Computed values

polar orthorhombic (Pca21) Hf0.5Zr0.5O2 with Y on 6.25% of the cation sites, compensating vacancies on 1.56% of the O sites and uncompensated vacancies on 1.56% of the O sites, stress-free, one quasi-random Hf15Zr15Y2O62 cell, uniform polarization reversal with oxygen crossing the cation planes, through Pbcm
functional: r2SCAN+rVV10
V/N_cation at the transition state: 32.85 Å³
calculated energy band gap (at the transition state): 1.0 eV

Ru(0001) with 8.9×10¹⁴ F/cm² on its terrace, etch step *RuOF2 + *F → RuOF3(g) (the Ru is an adatom, and takes F from the terrace), simulation cell with a 1.01 nm² cross-section parallel to the surface
functional: RPBE//r2SCAN+rVV10
remark: not checked against measurements; the open-shell product is less sure
overall barrier including desorption (largest rise from any state to a later one): 1.26 eV

a-In–Ga–Zn–O with cation ratio In:Ga:Zn = 2:1:2, Zn atom (bonded to 4 O at 1.94 to 2.01 Å), quenched structure 3, no defects
functional: LAK on r2SCAN geometries
remark: such values missed their lab check; a learned potential made the glass; the sign means little, as η is near 1
⁶⁷Zn quadrupolar coupling constant C_Q: -9.3 MHz

reaction CF3CN⁺(g) → CF2CN(g) + F⁺(g), parent molecule: trifluoroacetonitrile
functional: ωB97M-V//ωB97X-D3(BJ)
remark: not checked against measurements
dissociation energy at 0 K: 8.89 eV

Heusler YAu2In (space group Fm-3m), r2SCAN structure
functional: GGA-PBEsol
areal ballistic conductance for transport normal to the (001) plane: 0.640 ×10¹⁵ S/m²
areal ballistic conductance for transport normal to the (110) plane: 0.637 ×10¹⁵ S/m²
areal ballistic conductance for transport normal to the (111) plane: 0.675 ×10¹⁵ S/m²

the gas-phase reaction InEt3 + H2O → InEt2(OH) + C2H6
functional: ωB97M-V//PBE0-D3(BJ)
remark: not checked against measurements; the barrier from the reactants' complex may be much higher
apparent enthalpy barrier of the single step at 298 K, relative to infinitely separated reactants: 33.5 kJ/mol
GTS − ΣG(separated reactants) at 298 K and 1 bar, one step: 79 kJ/mol
GTS − ΣG(separated reactants) at 500 K and 1 bar, one step: 110 kJ/mol
GTS − ΣG(separated reactants) at 700 K and 1 bar, one step: 141 kJ/mol

gaseous MoFCl2, name: dichlorofluoromolybdenum
functional: ωB97M-V//ωB97X-D3(BJ)
weight of Mo-centered 4d orbitals in the vertical-ionization hole orbital: 76 %
weight of F-centered 2p orbitals in the vertical-ionization hole orbital: 11 %
weight of Cl-centered 3p orbitals in the vertical-ionization hole orbital: 10 %
RMS radius of the vertically ionized orbital: 1.4 Å

elementary step CH3OH* → CH2OH* + H* on Si-terminated MoSi2(10-11) (hexagonal phase)
functional: r2SCAN+rVV10//rev-vdW-DF2
remark: the same calculation in rev-vdW-DF2 missed its lab check
forward barrier Ea,fwd, referenced to the adsorbed reactant: 1.40 eV
transition-state energy relative to the gas-phase reactant: 0.67 eV

(0001) surface of β-Si3N4 terminated by NH2 (6.0 nm⁻²) and NH (6.0 nm⁻²), etch step (*N)2(*NH)SiH + HF(g) + H2O(g) → (*N)2SiHF···*NH2 + H2O(g) (HF adding across the Si-N back bond (to *NH), with H2O as the proton's relay), computational cell spanning 1.50 nm² in the surface plane
functional: r2SCAN+rVV10
ZPE(TS) − ZPE(adsorbed reactant): -0.12 eV
ZPE correction to the transition-state energy relative to the separated reactants: 0.07 eV
ΔZPE for co-adsorption of both molecules prior to reaction: 0.19 eV
ΔZPE of reaction (isolated reactants to isolated products): 0.15 eV

wurtzite GaN (space group P63mc), Ge on N's site, net spin 2 μB at charge +3 and 3 μB at charge +2
functional: HISS + one-dimensional multiphonon theory with HSE06 coupling
remark: one charge is never the lowest (negative U); the same atoms are lower as another defect; the spin is unsure; a lower electronic state was found; one vibration describes it poorly; the repulsion is overstated; such values missed their lab check badly, and real capture can be far faster
direct non-radiative multiphonon capture cross-section for holes at 300 K, defect initially in charge state +2: 6.3e-22 cm²

the reaction SiH2I2* → SiH2I* + I* on Si-terminated CoSi2(111) precovered with 16.1 Si per nm², 1.12 nm² cell
functional: r2SCAN+rVV10//rev-vdW-DF2
remark: the same calculation in rev-vdW-DF2 missed its lab check on clean surfaces' barriers
forward barrier Ea,fwd, referenced to the adsorbed reactant: 0.37 eV
activation energy of the reverse reaction from the separately adsorbed products: 1.64 eV
transition-state energy relative to the gas-phase reactant: -0.15 eV
change in transition-state energy from the clean surface, with both energies relative to the gas: 0.14 eV

tantalum(III) nitride (space group Fm-3m), (100) surface, 15.4 Å slab, cut between atomic planes 2.20 Å apart, with Ta and N outermost on both sides, reconstructed in a cell of 4.40 × 4.40 Å, for the N atom 2.43 Å below the outermost atom
functional: r²SCAN
remark: in r2SCAN the structure is unstable, or nearly so, even before it's strained; may depend on the slab's thickness; r2SCAN probably overstates the clean faces' magnetism
q_Bader: -1.80 e
shortest N-Ta interatomic distance: 2.08 Å

non-crystalline Al2O3 with 7.2 surface OH groups per square nanometer, reaction [C4H12NSi]* + Mo(C6H6)2 → [C4H12NSi]Mo(C6H6)* + C6H6 at a full inhibitor layer of bis(dimethylamino)dimethylsilane (bound by SiMe2(NMe2)2 + H* → SiC4H12N* + C2H7N; 1.8 per nm²), less one molecule per cell,, cell footprint 1.11 nm²
functional: r2SCAN+rVV10
remark: not checked against measurements; an unconfirmed saddle; one patch of a glass that a learned potential made; the slab has a lower form
activation barrier from the adsorbed state: 3.02 eV

4H-SiC (space group P63mc), Pt on Si's site, on the 2b site with 4 C neighbours at a mean 1.89 Å
functional: DD-RSH-CAM
emission FWHM at 300 K for hole capture in charge state -1: 0.39 eV

gas-phase dissociation Sn(nBu)Cl3 → SnCl3 + nBu
functional: r2SCAN-D4//ωB97X-D3(BJ)
remark: not checked against measurements
bond dissociation energy at 0 K: 2.53 eV

TiSi (space group Pnma), free-standing 0.45 nm diameter [010] nanowire, 4 atoms per repeat, as Ti2Si2, 300 K, current along the wire
functional: PBEsol on rescaled r2SCAN geometries
remark: not checked against measurements; a lower magnetic state may have been missed
Sharvin conductance: 1.64 G₀
area-specific ballistic conductance G_bal/A: 0.791 ×10¹⁵ S/m²
specific ballistic conductance (G/A) divided by its bulk value: 3.01
conductivity normalised by its bulk value at the same constant τ: 4.51
ratio of majority-spin to total ballistic conductance: 39 %